optB88-vdW predicts that Hf2Bi3Sb3 [Cm] has a N(E) within ~0.4 eV of E_F of 0.495 states/eV per atom. DFT-r2SCAN gives a Sc_La center in rhombohedral LaCuO3 (site fraction 1/8) a N(E) within ~0.4 eV of E_F of 0.255 states/eV per atom. DFT-PBEsol predicts that Sr6Sn2O [P-3m1, #164] (remark: doubtful: the average over energy may be far from the value at the Fermi level itself, and can even change the other way) has a N(E) within ~0.4 eV of E_F of 0.338 states/eV per atom. r2SCAN+D3(BJ) gives Si substituting for Al (site 1 of 3) in GaAl3N2As2 [Pm] (1 in 12) a N(E) within ~0.4 eV of E_F of 0.087 states/eV per atom. r2SCAN+D3(BJ)-ATM predicts that a neutral Ga vacancy (next to 6 Cu, 7 Ga and 1 Sc) in ScCu5Ga7 [C2] (26-atom cell) has a N(E) within ~0.4 eV of E_F of 0.283 states/eV per atom. HSE03 predicts that Ti2TaSi5Ge [P1, #1] has a N(E) within ~0.4 eV of E_F of 0.259 states/eV per atom and an excess enthalpy over a mechanical mixture of C222 Ti2TaGe6 and C222 Ti2TaSi6 of 9.352 meV per atom. DFT-HSE06 predicts that Cu substituting for Fe in FeIn2O4 [I41/amd] (1 in 4) has a N(E) within ~0.4 eV of E_F of 0.162 states/eV per atom, a near-E_F spin polarization of -55.26 %, a net spin magnetization integrated over the cell of 13 μ_B and a largest atomic spin magnetic moment of 4.048 μ_B. MS-B86bl predicts that a Cl_C center in MAX-phase Ta2GaC (site fraction 1/8) has a N(E) within ~0.4 eV of E_F of 0.362 states/eV per atom. HISS predicts that a H_i[0] center in TiIrGe [Pnma, #62] (supercell of 24 atoms) has a N(E) within ~0.4 eV of E_F of 0.460 states/eV per atom. DFT-r2SCAN gives a Ga_Ti center in Ti4Co7Ge6 [Im-3m, #229] (site fraction 1/8) a N(E) within ~0.4 eV of E_F of 0.697 states/eV per atom. MS-B86bl predicts that a Lu_Pd center in TiPd2 [I4/mmm, #139] (site fraction 1/18) has a N(E) within ~0.4 eV of E_F of 0.539 states/eV per atom. DFT-r2SCAN predicts that an In_Sn center in Au2Zn3Sn2 [P63/mmc, #194] (site fraction 1/12) has a N(E) within ~0.4 eV of E_F of 0.296 states/eV per atom. DFT (LDA) gives a W_Mo center (site 3 of 3) in Mo7CrN8 [P3m1, #156] (site fraction 1/14) a N(E) within ~0.4 eV of E_F of 0.428 states/eV per atom. DFT-PBEsol predicts that a Hf_Zr center in Y3Zr3TaN8 [R-3m, #166] (site fraction 1/12) has a N(E) within ~0.4 eV of E_F of 0.178 states/eV per atom. DFT-r2SCAN gives VO2 [I4/m, #87] a N(E) within ~0.4 eV of E_F of 0.397 states/eV per atom, a near-E_F spin polarization of 99.97 % and a largest atomic spin magnetic moment of 0.921 μ_B. r2SCAN-L gives a S_O center in Ba2YSnO6 [Fm-3m, #225] (site fraction 1/18) a N(E) within ~0.4 eV of E_F of 0.513 states/eV per atom.